{"formula": "amorphous In-Ga-Zn-O (In:Ga:Zn = 1:4:1)", "case": "Ga atom (bonded to 4 O at 1.80 to 1.90 Å) (the lower in coupling of 2 such), no defects, quench #8", "xc": "r2SCAN", "remark": "such values missed their lab check; a learned potential made the glass", "C_Q (e²qQ/h) of ⁷¹Ga [MHz]": -18.8, "asymmetry parameter η of the electric field gradient tensor": 0.55}
{"formula": "bixbyite yttrium oxide", "case": "Ge(Y)-Si(Y) complex, -2 charge state, on the yttrium site with 6 oxygen neighbors between 2.25 and 2.33 Å", "xc": "r2SCAN", "atoms-in-molecules (AIM) charge of one oxygen atom 1.5 Å from the defect's center [e]": -1.57, "atoms-in-molecules (AIM) charge of one oxygen atom 2.0 Å from the defect's center [e]": -1.61, "atoms-in-molecules (AIM) charge of one oxygen atom 2.1 Å from the defect's center [e]": -1.60, "average partial charge from Bader analysis of 2 oxygen atoms 3.1 Å away from the defect center [e]": -1.42, "average partial charge from Bader analysis of 2 yttrium atoms 3.2 Å away from the defect center [e]": 2.17, "atoms-in-molecules (AIM) charge of one oxygen atom 3.4 Å from the defect's center [e]": -1.43}
{"formula": "(-111) facet of monoclinic HfO2 hydroxylated to 2.3 terminal and 2.3 bridging OH sites per nm²", "case": "band of the O-H stretch of hydrogen-bonded OH bonded to two Hf (one mode per cell) at the reacting site before the step O-H* + GaEt3 → O-GaEt2* + C2H6, simulation cell of 1.3 nm²", "xc": "r2SCAN+rVV10", "average length of the stretching bonds [Å]": 0.997, "Cartesian IFC between the bonded atoms in the bond direction [eV/Å²]": 34.0, "H···O hydrogen bond distance [Å]": 1.73}
{"formula": "decomposition of N2H4* to NH2NH* + H* on the (10-15) surface of ruthenium precovered with ethylbenzene at 1.8 molecules per square nanometer", "case": "1.69 nm² cell, PhEt: ethylbenzene", "xc": "optB88-vdW//rev-vdW-DF2", "remark": "the same calculation in rev-vdW-DF2 missed its lab check on clean surfaces' barriers; the clean surface's cell may differ in width", "transition-state energy relative to that on the clean surface, both referenced to the gas phase [eV]": 0.56}
{"formula": "an extra He atom in amorphous Ti37Al27C36", "case": "mean over cells, without zero-point energy", "xc": "RPBE on rescaled r2SCAN geometries", "remark": "not checked against measurements; a cell of the glass isn't fully settled; the settled glass's own saddles weren't calculated, which makes the barrier unsure; for H in metallic glasses such barriers are mostly above the measured ones; a learned potential made the glass", "E_a,perm per atom (He gas reference) [eV]": 2.84}
{"formula": "α-quartz SiO2", "sg": "P3221", "case": "Ga on Si's site next to S on O's site, charge +2, spin 1/2, about C1 symmetry, nucleus: O with 2 Si at 1.62 Å, 2.86 Å from the atom with the most spin", "xc": "HSE06", "isotropic hyperfine parameter a for ¹⁷O [MHz]": -13.9, "anisotropic part b of the ¹⁷O hyperfine interaction (A∥ = a_iso + 2b) [MHz]": -4.30, "nuclear quadrupole coupling constant of ¹⁷O [MHz]": -5.38, "η_Q": 0.24, "atomic spin population (Voronoi partitioning) [electrons]": 0.029, "atomic s spin population ρ_s (PAW sphere) [electrons]": 0.002}
{"formula": "Si0.5Ge0.5(100)-(2×1) with the dangling bond of every dimer atom saturated by one H", "case": "F atom (in C4F6; bonded to C; F-C 1.37 Å; one of 3 alike) of reacted hexafluorobutadiene (inserted into a surface Ge-Si bond), surface coverage 0.82 nm⁻²", "xc": "PBEsol ΔSCF on r2SCAN+rVV10 geometries", "remark": "not checked against measurements; one random arrangement of the alloy; other products may be lower", "F 1s BE shift from gas-phase C4F6 F bonded to C with a 1.31 Å F–C bond [eV]": -3.38}
{"formula": "cubic gallium arsenide", "case": "Ga(As)-Ga(As) complex, spin-1/2 center with charge -1 and roughly C1 symmetry", "xc": "HSE06", "remark": "sensitive to the k-mesh", "net spin magnetization summed over all As sites [electrons]": 0.40, "net spin magnetization summed over all Ga sites [electrons]": 0.60}
{"formula": "wurtzite GaN", "sg": "P63mc", "case": "Al on Ga's site next to a vacancy of Ga, charge -1, C1 symmetry, local vibrational mode: the 4th highest of 5, in a phonon gap", "xc": "r2SCAN", "angle between the c axis and the displacement of the defect Al atom [°]": 42}
{"formula": "reaction Rh(MeCp)(chd)(g) + 5/4 chd(g) → Rh(s) + 13/4 C6H6(g) + 11/4 H2(g)", "case": "chd: 1,3-cyclohexadiene", "xc": "CCSD(T) with measured sublimation enthalpies", "ΔH_rxn(298 K) [eV]": -0.57}
{"formula": "BN", "sg": "F-43m", "case": "Be on B's site next to C on N's site, charge 0, atom: B with 1 C at 1.55 Å and 3 N at 1.55 to 1.61 Å, 1.5 Å from the defect", "xc": "r2SCAN", "QTAIM atomic charge of B in the ground state [e]": 2.12, "B Bader charge variation ΔQ with respect to the perfect lattice [e]": -0.07}
{"formula": "Si–Si bond scission by OH⁻ in water for the silicon model cluster SiH(SiH3)2–SiH3", "case": "associative attack at 1 molar etchant, with 3 more water molecules included explicitly", "xc": "ωB97M-V/SMD//B3LYP-D4", "remark": "this method missed its lab check", "Gibbs free energy of the product complex relative to the separated reactants at 25 °C [kJ/mol]": -52.7}
{"formula": "surface-hydroxylated bixbyite-structured In2O3(111) bearing 3.4 bridge-bonded OH per nm²", "case": "C atom (in C12H33HfN4; bonded to 2 H, N and C; C-N 1.46 Å, C-C 1.52 Å; one of 2 alike) of reacted Hf(NEtMe)4 (turned into C12H33HfN4 (with H from the slab, on O)), surface coverage 0.56 nm⁻²", "xc": "r2SCAN on r2SCAN+rVV10 geometries", "remark": "other products may be lower", "atoms-in-molecules (AIM) charge on C in the ground state [e]": 0.35, "Bader charge of C with the core hole (hole charge included) [e]": -0.73, "change in adsorbate Bader electron population from the ground state to the core-hole state (overestimates electron transfer)": 0.11}
{"formula": "amorphous In-Ga-Zn-O (In:Ga:Zn = 1:3:6)", "case": "O atom (bonded to 1 Ga and 3 Zn at 1.90 to 2.12 Å), no defects, quench #7", "xc": "HSE06 on r2SCAN geometries", "remark": "such values missed their lab check; a learned potential made the glass", "electric quadrupole coupling constant C_Q of the O-17 nucleus [MHz]": 1.34}
{"formula": "Ge(100)-(2×1), with one SH and one H on each dimer, and every SH on the same side of the row", "case": "band of the Ge-H stretch of GeH bonded to three Ge (one mode per cell) at the reacting site after the step S-H* + MoO2Cl2 → S-MoO2Cl* + HCl, 1.3 nm² cell", "xc": "rev-vdW-DF2", "remark": "not checked against measurements; the product may have lower forms", "surface-normal component of the infrared intensity per cell [km/mol]": 7.8}
{"formula": "Mo", "sg": "Im-3m", "case": "large monolayer island on the (110) surface, unreconstructed, Wulff shape at 0 K from the step along [1-10], the step along [1-11] and the step along [001]", "xc": "r2SCAN+rVV10 on rescaled PBEsol geometries", "remark": "this method missed its lab check", "maximum-to-minimum width ratio of the island": 1.33, "island perimeter fraction of [1-10]-oriented steps [%]": 10, "island perimeter fraction of [1-11]-oriented steps [%]": 73, "island perimeter fraction of [001]-oriented steps [%]": 17}